First-principles data

We ran B3LYP-D3(BJ) on HF + CF₃COOH (T = 215 °C, p = 20000 Pa) (remark: the pressure is the additive's, beside 1,000 Pa of HF) and found that its helper's saddle energy on oxide is 0.26 eV.